Simulation summary

Compound & Symmetry & Case & Method & Result \\
\hline
GeSSe & - & ultrathin sheet, under an in-plane biaxial strain of +3% & SCAN & energy relative to the unstrained cell 19.81 meV/atom; mean in-plane stress, positive in tension 2.910 N/m \\
β-Sn3N4 & P63/m & -2% biaxial strain in the (0001) plane & revPBE+D3(BJ) & energy relative to the unstrained cell 8.422 meV/atom; mean in-plane stress, positive in tension -4.043 GPa \\